{"compound": "orthorhombic Ta4BC2", "space_group": "Cmcm", "method": "r2SCAN", "Re(ε) at 633 nm": -1.6, "imaginary part of the dielectric constant at a wavelength of 633 nm": 26}
{"compound": "tetragonal RuMgGe", "space_group": "I4mm", "method": "r2SCAN", "Re(ε) at 633 nm": 13, "imaginary part of the dielectric constant at a wavelength of 633 nm": 19}
{"compound": "Zr4AsN3", "space_group": "P63/mmc", "method": "r2SCAN", "Re(ε) at 633 nm": -15, "imaginary part of the dielectric constant at a wavelength of 633 nm": 20}
{"compound": "orthorhombic ordered Sr0.5Ca1.5Au", "space_group": "Pmc2_1", "method": "r2SCAN", "Re(ε) at 633 nm": -11, "imaginary part of the dielectric constant at a wavelength of 633 nm": 12}